| compound | system | theory | remark | result |
|---|---|---|---|---|
| α-cristobalite SiO₂(101) slab bearing 4.9 single silanols (≡Si-OH) per square nanometer of surface | band of the antisymmetric deformation of CH3 bonded to C (mixed with the scissor of CH2 bonded to C and N; 2 modes per cell) at the reacting site before the step O-Hf(NEtMe)(OH)2* + H2O → O-Hf(OH)3* + HNEtMe (earlier: Hf(NEtMe)4 binds at O-H and loses NEtMe as HNEtMe, then H2O replaces the grafted group's NEtMe with OH, releasing HNEtMe (twice)), 1.6 nm² cell | DFT-PBEsol | not checked against measurements | per-cell infrared absorption intensity for light polarized normal to the surface 2.7 km/mol |
| amorphous InGaZnO4 with 6.9 OH per nm² | band of the bend of OH bonded to two Zn (one mode per cell) at the reacting site before the step O-H* + MoO2Cl2 → O-MoO2Cl* + HCl, 1.2 nm² cell | DFT-PBEsol | not checked against measurements; one small patch, and a learned potential made the glass; rough, from few k-points | per-cell infrared absorption intensity summed over x and y in the surface plane 140 km/mol |